crystal, case, functional, remark, result
(111) face of silicon with one hydrogen atom chemisorbed on each outermost atom, "band of the bend of SiH bonded to three Si (8 modes per cell) at the reacting site after the step Si-H* + Hf(NEtMe)4 → Si-Hf(NEtMe)3* + HNEtMe, computational cell 1.2 nm² in area", DFT (PBEsol), "not checked against measurements; the product may have lower forms; rough, from few k-points", "infrared intensity (per cell, summed over both in-plane directions) 2500 km/mol"
(0001) face of beta-Si₃N₄ carrying 6.0 NH₂ sites and 6.0 NH sites per nm², "band of the rock of CH2 bonded to C and Si (mixed with the bend of NH bonded to two Si; rock of CH2 bonded to two C; the lower in wavenumber of 2 such; one mode per cell) at the reacting site after the step N-H* + Si(nPr)Cl3 → N-Si(nPr)Cl2* + HCl, computational cell 1.5 nm² in area", r2SCAN+rVV10, "not checked against measurements; the product may have lower forms; less sure, as it couples to atoms that were held", "infrared intensity (per cell, field normal to the surface) 9.2 km/mol"
amorphous SiO₂ with a surface OH density of 4.1 nm⁻², "band of the O-H stretch of hydrogen-bonded OH bonded to Si (the lower in wavenumber of 2 such; one mode per cell) at the reacting site after the step O-H* + SiMe3Cl → O-SiMe3* + HCl, computational cell 1.5 nm² in area", r2SCAN+rVV10, "not checked against measurements; one small patch, and a learned potential made the glass; the product may have lower forms", "infrared intensity (per cell, field normal to the surface) 0.1 km/mol"
"hydroxylated α-Al2O3(0001), with 15.3 bridging OH per nm²", "band of the bend of CH bonded to two C and Hf (mixed with the bend of OH bonded to two Al; the 6th highest in wavenumber of 8 such; one mode per cell) at the reacting site after the step O-H* + Hf(MeCp)2Me(OMe) → O-Hf(MeCp)2(OMe)* + CH4, 1.4 nm² cell", r2SCAN+rVV10, not checked against measurements; the product may have lower forms, "infrared intensity (per cell, field normal to the surface) 0.9 km/mol"
clean Ru(0001) surface, "band of the bend of CH bonded to two C and Ru (mixed with the C-C stretch of CH bonded to two C and Ru; the 2nd highest in wavenumber of 7 such; one mode per cell) at the reacting site after the step aniline → NHPh* + H* (aniline dissociates at a bond to H), computational cell 1.0 nm² in area", rev-vdW-DF2, not checked against measurements; the product may have lower forms, "infrared intensity (per cell, field normal to the surface) 0.0 km/mol"
fully passivated Ge(100)-2×1 with one OH on each dimer atom along one side of the row and one H on each along the other, "band of the antisymmetric C-H stretch of CH3 bonded to N (the 3rd highest in wavenumber of 3 such; 4 modes per cell) at the reacting site after the step O-H* + Hf(NEtMe)4 → O-Hf(NEtMe)3* + HNEtMe, computational cell 1.3 nm² in area", DFT (PBEsol), "not checked against measurements; the product may have lower forms; rough, from few k-points", "infrared intensity (per cell, summed over both in-plane directions) 180 km/mol"
"AlN(10-10), with one NH2 on each top Al and one H on each top N", "band of the antisymmetric N-H stretch of weakly hydrogen-bonded NH2 bonded to Al and Hf (one mode per cell) at the reacting site after the step N-H* + Hf(NEtMe)4 → N-Hf(NEtMe)3* + HNEtMe, 0.9 nm² cell", rev-vdW-DF2, not checked against measurements; the product may have lower forms, "infrared intensity (per cell, field normal to the surface) 1.1 km/mol"
"hydroxylated monoclinic HfO2(-111), with 2.3 terminal OH and 2.3 bridging OH per nm²", "band of the rock of CH3 bonded to N (the 2nd highest in wavenumber of 3 such; one mode per cell) at the reacting site after the step O-H* + SiMe2(NMe2)2 → O-SiMe2(NMe2)* + HNMe2, 1.3 nm² cell", DFT (PBEsol), not checked against measurements; the product may have lower forms, "infrared intensity (per cell, field normal to the surface) 0.2 km/mol"